Computed values

With HSEsol, we obtain for the (110) surface plane of aluminum monoxycarbide (Al2CO) (space group No. 122) (slab thickness = 7.8 Å) an electron affinity of 3.50 eV.